DFT results

Na6CSe (R-3m)
functional: rSCAN
remark: doubtful: it includes the strain energy of another functional's geometry
E$_f$: 0.1 eV per atom

Co1 Cu1 Ni2 (P2/m, no. 10), -3.6% (010) biaxial strain
functional: MACE-MPA-0 (machine-learned potential)
ΔE vs. the undeformed cell: 34.43 meV atom⁻¹
mean in-plane stress (negative in compression): -14.21 GPa

Ge1 Si3 Zr2 (C2/m, no. 12)
functional: PET-OMat-S (machine-learned potential)
volume per atom: 17 Å³/atom

As1 B3 P2 (I$\bar{4}$m2, no. 119), +0.5% [100] uniaxial strain
functional: HSE06@PBE
computed band gap: 1.8 eV

Al1 As5 Ga1 In3 (R3m, no. 160)
functional: MACE-MPA-0+D3(BJ) (machine-learned potential)
elastic tensor component C$_{44}$: 19.85 GPa
polycrystalline Poisson's ratio ν (Hill average): 0.334
Vickers hardness (empirical model): 3.474 GPa
longitudinal sound velocity v$_l$ (polycrystalline): 4.224 km/s
transverse elastic wave velocity in the polycrystal: 2.111 km/s
θ$_D$ from elastic constants: 237.3 K

L12 Pt$_3$Ag
functional: PBE+rVV10L
remark: doubtful
DOS within ~0.2 eV of E$_F$: 0.950 states/eV per atom

Co3 Ni3 Pt1 W1 (P$\bar{4}$m2, no. 115), -2% [110] uniaxial strain
functional: PBEsol
magnetic moment: 0.4 μ_B/atom

C1 Na2 Se1 Zn2 (P4mm, no. 99), +3% [110] uniaxial strain
functional: PBE+D3(BJ)
ΔE vs. the undeformed cell: 4.431 meV atom⁻¹
uniaxial stress σ (positive in tension): 2.784 GPa

Mg1 O6 Zn5 (R3, no. 146)
functional: PBE
volume per atom: 12 Å³/atom

Ba1 O6 Sr1 Zr2 (Amm2, no. 38)
functional: PBEsol
lowest zone-centre optic mode frequency (negative when imaginary): -34.90 cm⁻¹

Cu1 Gd1 Sn1 (P6$_3$mc, no. 186), +2% [1$\bar{1}$00] uniaxial strain
functional: revTPSS
remark: doubtful
DOS within ~0.2 eV of E$_F$: 0.194 states/eV per atom
spin polarisation in the vicinity of the Fermi level: 24.74 %

Hf1 S1 Te1, free-standing 2D crystal, isotropic in-plane strain of -0.5%
functional: r2SCAN
ionization potential: 4.8 eV

Ni4SiGe3 (Pm), +1% uniaxial strain along [010]
functional: PET-OMAD-S (machine-learned potential)
ΔE vs. the undeformed cell: 0.227 meV atom⁻¹
uniaxial stress σ (positive in tension): 0.581 GPa

Mg3CdZn4O8 (Pm), +1% uniaxial strain along [001]
functional: PBEsol
effective mass of electrons: 0.20 m0

Cd3 Mg1 S6 Zn2 (P3m1, no. 156), -1.5% [1$\bar{1}$00] uniaxial strain
functional: PBE+D3(BJ)
computed band gap: 1.5 eV

Pt2Mo-type VNi$_2$ (Immm, no. 71), -2% [100] uniaxial strain
functional: PET-OMAD-S (machine-learned potential)
ΔE vs. the undeformed cell: 3.412 meV atom⁻¹
uniaxial stress σ (positive in tension): -5.247 GPa